r2SCAN+rVV10 gives the reaction Ge-Ge + H2 → Ge-H + H-Ge of one molecule with one Ge-Ge bond in amorphous-phase GeSe (at one 2.5 Å bond picked for a low product, with the attacked Ge bonded to 3 Se and 1 Ge, and the leaving Ge to 4 Ge at angles of 82°, 107° and 112° to the bond, at the transition state) (remark: a learned potential made the glass) a net Bader charge of the germanium atom under attack of 1.02 e, a Bader charge q(Ge) of the leaving atom of 0.02 e, a Bader charge on the attacking H atom of the molecule of -0.08 e and a Bader charge on the transferred H atom of 0.02 e.

r2SCAN+rVV10 predicts that the reaction Ge-O + NH3 → Ge-NH2 + H-O of one molecule with one Ge-O bond in amorphous-phase GeO$_{2}$ (at one 1.76 Å bond picked for a low product, with the attacked Ge bonded to 4 O, and the leaving O to 2 Ge at an angle of 142° to the bond, in the product) (remark: a learned potential made the glass) has a net Bader charge of the germanium atom under attack of 2.41 e, a Bader charge q(O) of the leaving atom of -1.27 e, a Bader charge of the nitrogen from the molecule of -1.39 e and a Bader charge on the transferred H atom of 0.64 e.